First-principles data

Compound  Symmetry  Functional  Result
LiCaUF8  I-4, tetragonal  r²SCAN+U  average net Bader charge per Li atom 0.92 e; average net Bader charge per Ca atom 1.71 e; average net Bader charge per U atom 3.23 e; average net Bader charge per F atom -0.73 e
Cd(C4H3N2Cl)2(SCN)2  P-1, triclinic  r²SCAN+rVV10  average net Bader charge per Cd atom 1.26 e; average net Bader charge per C atom 0.60 e; average net Bader charge per N atom -1.33 e; average net Bader charge per H atom 0.13 e; average net Bader charge per S atom 0.18 e; average net Bader charge per Cl atom -0.21 e
Fe10O11  P-1, triclinic  r²SCAN+U  average net Bader charge per Fe atom 1.52 e; average net Bader charge per O atom -1.38 e
Ba2Pt2Ge  C2/c, monoclinic  r2SCAN  average net Bader charge per Ba atom 1.21 e; average net Bader charge per Pt atom -1.10 e; average net Bader charge per Ge atom -0.22 e
Sc5Al2Sb  I4/mcm  r2SCAN  average net Bader charge per Sc atom 1.21 e; average net Bader charge per Al atom -1.99 e; average net Bader charge per Sb atom -2.10 e
WNi6Ag  P4/mmm, tetragonal  r2SCAN  average net Bader charge per W atom 0.88 e; average net Bader charge per Ni atom -0.12 e; average net Bader charge per Ag atom -0.17 e
BaLaAu2Sn2  P-3m1, trigonal  r2SCAN  average net Bader charge per Ba atom 1.32 e; average net Bader charge per La atom 1.60 e; average net Bader charge per Au atom -1.10 e; average net Bader charge per Sn atom -0.36 e
Fe15ZnAl4  P4/mmm, tetragonal  r2SCAN  average net Bader charge per Fe atom -0.36 e; average net Bader charge per Zn atom -0.12 e; average net Bader charge per Al atom 1.39 e
La2HBr3  C2/m, monoclinic  r²SCAN+rVV10  average net Bader charge per La atom 1.51 e; average net Bader charge per H atom -0.84 e; average net Bader charge per Br atom -0.73 e
Rb2FeTe3O12  R-3m  r2SCAN  average net Bader charge per Rb atom 0.91 e; average net Bader charge per Fe atom 2.02 e; average net Bader charge per Te atom 3.47 e; average net Bader charge per O atom -1.19 e
LaAtBr2  P21/m, monoclinic  r²SCAN+rVV10  average net Bader charge per La atom 1.95 e; average net Bader charge per At atom -0.56 e; average net Bader charge per Br atom -0.69 e
Mg4CdIn3  P4/mmm, tetragonal  r2SCAN  average net Bader charge per Mg atom 1.42 e; average net Bader charge per Cd atom -1.52 e; average net Bader charge per In atom -1.39 e
Sb3SeCl7  Cm  r²SCAN+rVV10  average net Bader charge per Sb atom 1.53 e; average net Bader charge per Se atom -0.59 e; average net Bader charge per Cl atom -0.57 e
RbFeNpN3  P-1, triclinic  r2SCAN  average net Bader charge per Rb atom 0.82 e; average net Bader charge per Fe atom 1.21 e; average net Bader charge per Np atom 2.22 e; average net Bader charge per N atom -1.42 e
FrCeZnTe3  Cmcm, orthorhombic  r²SCAN+rVV10  average net Bader charge per Fr atom 0.79 e; average net Bader charge per Ce atom 1.70 e; average net Bader charge per Zn atom 0.53 e; average net Bader charge per Te atom -1.01 e
BaSnSiS4  P21/m, monoclinic  r²SCAN+rVV10  average net Bader charge per Ba atom 1.53 e; average net Bader charge per Sn atom 1.13 e; average net Bader charge per Si atom 2.72 e; average net Bader charge per S atom -1.34 e
Ta2ZnC  P63/mmc  r2SCAN  average net Bader charge per Ta atom 1.33 e; average net Bader charge per Zn atom -0.61 e; average net Bader charge per C atom -2.05 e
LaNiPdSnSb  P4/nmm  r2SCAN  average net Bader charge per La atom 1.57 e; average net Bader charge per Ni atom -0.34 e; average net Bader charge per Pd atom -0.99 e; average net Bader charge per Sn atom 0.19 e; average net Bader charge per Sb atom -0.43 e
K2Rh2USe6  C2/m, monoclinic  r²SCAN+rVV10  average net Bader charge per K atom 0.80 e; average net Bader charge per Rh atom 0.35 e; average net Bader charge per U atom 1.93 e; average net Bader charge per Se atom -0.71 e
YAu2Zn2Ga2  R-3m, rhombohedral  r2SCAN  average net Bader charge per Y atom 1.73 e; average net Bader charge per Au atom -1.05 e; average net Bader charge per Zn atom 0.28 e; average net Bader charge per Ga atom -0.09 e
MnFeRh6  P4/mmm, tetragonal  r2SCAN  average net Bader charge per Mn atom 0.92 e; average net Bader charge per Fe atom 0.79 e; average net Bader charge per Rh atom -0.28 e
Sr5PtAg  P21/m, monoclinic  r2SCAN  average net Bader charge per Sr atom 0.93 e; average net Bader charge per Pt atom -2.52 e; average net Bader charge per Ag atom -2.12 e
ordered Y2Se2.5S0.5  C2/m, monoclinic  r²SCAN+rVV10  average net Bader charge per Y atom 1.97 e; average net Bader charge per Se atom -1.28 e; average net Bader charge per S atom -1.48 e
Ti4TaIn  C2/m, monoclinic  r2SCAN  average net Bader charge per Ti atom 0.62 e; average net Bader charge per Ta atom -1.23 e; average net Bader charge per In atom -1.24 e
FrMnF3  R-3m, rhombohedral  r²SCAN+U  average net Bader charge per Fr atom 0.94 e; average net Bader charge per Mn atom 1.62 e; average net Bader charge per F atom -0.85 e
Ca2Rh5Ga2Sn  P4/mbm  r2SCAN  average net Bader charge per Ca atom 1.36 e; average net Bader charge per Rh atom -0.78 e; average net Bader charge per Ga atom 0.31 e; average net Bader charge per Sn atom 0.56 e
Ca2Au3Sn  Pmm2, orthorhombic  r2SCAN  average net Bader charge per Ca atom 1.44 e; average net Bader charge per Au atom -0.91 e; average net Bader charge per Sn atom -0.15 e
CaPa2Se6  C2/m  r²SCAN+rVV10  average net Bader charge per Ca atom 1.51 e; average net Bader charge per Pa atom 2.18 e; average net Bader charge per Se atom -0.98 e
PdZn3  I4/mmm, tetragonal  r2SCAN  average net Bader charge per Pd atom -0.68 e; average net Bader charge per Zn atom 0.23 e
Y5CuTe4  I4/m, tetragonal  r²SCAN+rVV10  average net Bader charge per Y atom 1.64 e; average net Bader charge per Cu atom -2.25 e; average net Bader charge per Te atom -1.49 e
Zr2Co  Immm, orthorhombic  r2SCAN  average net Bader charge per Zr atom 0.90 e; average net Bader charge per Co atom -1.81 e
C16H24CoKO10  R3, rhombohedral  r²SCAN+rVV10  average net Bader charge per K atom 0.89 e; average net Bader charge per Co atom 0.58 e; average net Bader charge per H atom 0.03 e; average net Bader charge per C atom 0.59 e; average net Bader charge per O atom -1.18 e